PBEsol on r2SCAN geometries run on substitutional Au on the Nb site in amorphous NbN, mean over sites (remark: not checked against measurements; a learned potential made the glass; only 1 site gave a value; sites were chosen for an easy hop of the host's atom) finished: Em into a neighbouring V_Nb = 0.20 eV